## Si2H6* → 2 SiH3* reaction on the mixed nickel/silicon-terminated NiSi(111) carrying 8.6 CO nm⁻², slab area 1.16 × 10⁻¹⁴ cm² per cell
harmonic transition-state theory on optB88-vdW//rev-vdW-DF2 results
remark: the same calculation in rev-vdW-DF2 missed its lab check on clean surfaces' barriers; the surface itself rearranges; the layer rearranges into a higher form than its reference, and a lower one may exist; the saddle has no imaginary mode on a rigid slab; DFT didn't follow the whole path
log10 of the backward rate constant in site⁻¹ s⁻¹ at 300 °C and unit coverages: -12.1

## the reaction SiH3CH3* → SiH2CH3* + H* on Si-terminated tetragonal MoSi2(112) precovered with 16.9 F per nm², 1.24 nm² cell
harmonic transition-state theory on r2SCAN+rVV10//rev-vdW-DF2 results
remark: the same calculation in rev-vdW-DF2 missed its lab check on clean surfaces' barriers; the surface itself rearranges; the layer rearranges into a higher form than its reference, and a lower one may exist; an adsorbed state may be short-lived; the layer has a lower arrangement that the search missed; may include a further rebuilding of the surface; only an estimate, as no saddle converged
log10 of the backward rate constant in site⁻¹ s⁻¹ at 300 °C and unit coverages: 3.5

## adsorbed CH2CCN → adsorbed CH2CC + adsorbed N on θ-CuAl2(101) with Al/Cu termination
harmonic transition-state theory on RPBE//rev-vdW-DF2 results
remark: the surface itself rearranges
log10 of the backward rate constant in site⁻¹ s⁻¹ at 300 °C and unit coverages: 0.2

## reaction RuO(cymene)* → RuO* + cymene* on Ru(10-15), cymene: p-cymene
harmonic transition-state theory on optB88-vdW//rev-vdW-DF2 results
remark: the same calculation in rev-vdW-DF2 missed its lab check on barriers
log10 of the backward rate constant in site⁻¹ s⁻¹ at 300 °C and unit coverages: 8.2

## the reaction ZnI* → Zn* + I* on Cu(111)
harmonic transition-state theory on optB88-vdW//rev-vdW-DF2 results
remark: the same calculation in rev-vdW-DF2 missed its lab check on barriers; no saddle was found on the path
log10 of the backward rate constant in site⁻¹ s⁻¹ at 300 °C and unit coverages: 12.6

## bond scission step HCN* → CH* + N* on the Al/Co-terminated (110) facet of CoAl decorated with Al adatoms at 14.3 nm⁻², slab area 0.91 × 10⁻¹⁴ cm² per cell
harmonic transition-state theory on rev-vdW-DF2 results
remark: this method missed its lab check on clean surfaces' barriers; the surface itself rearranges
log10 of the backward rate constant in site⁻¹ s⁻¹ at 300 °C and unit coverages: -8.7

## the reaction H2O* + O* → 2 OH* on Ru/Si-terminated CsCl-type RuSi(110) precovered with 14.4 Si per nm², 0.97 nm² cell
harmonic transition-state theory on rev-vdW-DF2 results
remark: this method missed its lab check on clean surfaces' barriers; the surface itself rearranges; an adsorbed state may be short-lived
log10 of the backward rate constant in site⁻¹ s⁻¹ at 300 °C and unit coverages: 6.2

## Si2H6* → SiH3SiH2* + H* on Cl-precovered, Si-terminated Mo3Si(110) (8.9 Cl/nm²), slab area 1.35 × 10⁻¹⁴ cm² per cell
harmonic transition-state theory on r2SCAN+rVV10//rev-vdW-DF2 results
remark: the same calculation in rev-vdW-DF2 missed its lab check on clean surfaces' barriers; the layer rearranges into a higher form than its reference, and a lower one may exist; no saddle, and the path may rise further
log10 of the backward rate constant in site⁻¹ s⁻¹ at 300 °C and unit coverages: 7.2
log10 of the reactive sticking probability at 300 °C, assuming no blocking by the layer: -11.2

## reaction SiH2I2* → SiH2I* + I* on Si-terminated CoSi2(111) precovered with 2.7 Me-amd per nm², 1.49 nm² cell, Me-amd: N,N'-dimethylacetamidinate
harmonic transition-state theory on RPBE//rev-vdW-DF2 results
remark: the layer rearranges into a lower form than its reference; an adsorbed state may be short-lived; the layer has a lower arrangement that the search missed; the barrier may be too low, as DFT didn't follow the whole path
log10 of the backward rate constant in site⁻¹ s⁻¹ at 300 °C and unit coverages: -1.8

## SiH3Cl* → SiH3* + Cl* elementary reaction on Si-terminated PtSi ((011) facet, axes b < a < c) with an Si precoverage of 15.8 per nm², slab area 1.58 × 10⁻¹⁴ cm² per cell
harmonic transition-state theory on r2SCAN+rVV10//rev-vdW-DF2 results
remark: the same calculation in rev-vdW-DF2 missed its lab check on clean surfaces' barriers; the surface itself rearranges; the layer rearranges into a lower form than its reference; the search may have missed a lower arrangement of the layer
log10 of the backward rate constant in site⁻¹ s⁻¹ at 300 °C and unit coverages: -2.5

## H2O* + I* -> HI* + OH* step on the Al-terminated Ni2Al3(10-11) slab
harmonic transition-state theory on optB88-vdW//rev-vdW-DF2 results
remark: the same calculation in rev-vdW-DF2 missed its lab check on barriers
log10 of the backward rate constant in site⁻¹ s⁻¹ at 300 °C and unit coverages: 11.8

## surface reaction SiH3SiH2SiH2_ads → SiH3SiH2_ads + SiH2_ads at the Si/Ti-terminated (0001) surface of Ti5Si3
harmonic transition-state theory on RPBE//rev-vdW-DF2 results
remark: the program warned about an electronic state; only an estimate, as no saddle converged
log10 of the backward rate constant in site⁻¹ s⁻¹ at 300 °C and unit coverages: -1.0